Simulation summary

Compound, System, Functional, Remark, Dissociation energy at 0 K [eV]
gas-phase dissociation AsCl2(NEtMe)⁺ → AsCl2⁺ + NEtMe, -, ωB97M-V//ωB97X-D3(BJ), not checked against measurements; the ion is at best metastable, 2.82
gas-phase dissociation ZrCpCl3⁻ → ZrCpCl2⁻ + Cl, -, ωB97M-V//ωB97X-D3(BJ), not checked against measurements; a ground state's spin is unsure, 4.95
gas-phase dissociation ScCp⁺ → Sc + Cp⁺, -, ωB97M-V//ωB97X-D3(BJ), not checked against measurements, 6.41
the gas-phase dissociation GaCl3(AsH3)⁻ (in loosely held pieces) → GaCl2(AsH3)⁻ + Cl, -, ωB97M-V//ωB97X-D3(BJ), not checked against measurements, 2.92
gas-phase dissociation Hf(NMe2)2(NEtMe)⁺ → Hf(NMe2)(NEtMe) + NMe2⁺, -, ωB97M-V//ωB97X-D3(BJ), "not checked against measurements; a ground state's spin is unsure; the ion is taken intact, though it has a lower isomer", 7.37
gas-phase dissociation MoCpH(CO)3⁻ (rearranged) → MoH(CO)3 + Cp⁻, -, ωB97M-V//ωB97X-D3(BJ), not checked against measurements; far from the other functionals, 3.39
dissociation of SiH(OH)⁺ into SiH and OH⁺ in the gas phase, -, ωB97M-V//ωB97X-D3(BJ), not checked against measurements, 9.44
the gas-phase dissociation Y(EtCp)⁻ → Y + EtCp⁻, -, ωB97M-V//ωB97X-D3(BJ), not checked against measurements; an atom's spin-orbit lowering may be too small, 2.63
the gas-phase dissociation TiCl3⁻ → TiCl2 + Cl⁻, -, ωB97M-V//ωB97X-D3(BJ), not checked against measurements, 2.98
gas-phase dissociation RhCp(py)⁻ (rearranged) → Rh(py)⁻ (rearranged) + Cp, py: pyridine, ωB97M-V//ωB97X-D3(BJ), not checked against measurements, 3.71
gas-phase dissociation WO2Me2⁺ → WO2Me + CH3⁺, -, ωB97M-V//ωB97X-D3(BJ), not checked against measurements, 2.69
gas-phase dissociation MoCpMe(CO)3⁺ → MoCp(CO)3⁺ + CH3, -, ωB97M-V//ωB97X-D3(BJ), not checked against measurements, 1.86
gas-phase dissociation SiMe3Br⁻ (in loosely held pieces) → SiMe3 + Br⁻, -, ωB97M-V//ωB97X-D3(BJ), not checked against measurements; the ion is at best metastable, 0.44
"anion fragmentation (WF5(NH2)⁻ → WF5 + NH2⁻, gas phase)", -, ωB97M-V//ωB97X-D3(BJ), not checked against measurements, 5.33
gas-phase dissociation AlMe2(nBu)⁺ → AlMe2⁺ + nBu, -, ωB97M-V//ωB97X-D3(BJ), not checked against measurements, 1.32
gas-phase dissociation Ti(iPr)(OMe)3⁺ → Ti(iPr)(OMe)2 + OCH3⁺ (rearranged), -, ωB97M-V//ωB97X-D3(BJ), not checked against measurements, 4.14
the gas-phase dissociation SeHCl⁺ → SeCl + H⁺, -, ωB97M-V//ωB97X-D3(BJ), not checked against measurements, 6.98
gas-phase dissociation n-C3F7I⁻ → CF3CF2CFI⁻ + F, parent molecule: heptafluoro-1-iodopropane, ωB97M-V//ωB97X-D3(BJ), not checked against measurements, 3.93
the gas-phase dissociation Ga(acac)⁻ → Ga⁻ + acac, acac: acetylacetonato, ωB97M-V//ωB97X-D3(BJ), not checked against measurements; an atom's spin-orbit lowering may be too small, 4.29
dissociation of gas-phase InFI2⁺ into InFI⁺ and I, -, ωB97M-V//ωB97X-D3(BJ), not checked against measurements, 0.74
the gas-phase dissociation BF2(OH)⁺ → BF(OH)⁺ + F, -, ωB97M-V//ωB97X-D3(BJ), not checked against measurements, 1.90
gas-phase fragmentation of MoO2I⁺ to O⁺ and neutral MoOI, -, ωB97M-V//ωB97X-D3(BJ), not checked against measurements, 10.70
gas-phase dissociation Zn(OtBu)2⁻ → Zn(OtBu) + OtBu⁻, -, ωB97M-V//ωB97X-D3(BJ), not checked against measurements, 2.37
the gas-phase dissociation Bi(OMe)3⁻ → Bi(OMe)2 + OCH3⁻, -, ωB97M-V//ωB97X-D3(BJ), not checked against measurements, 2.00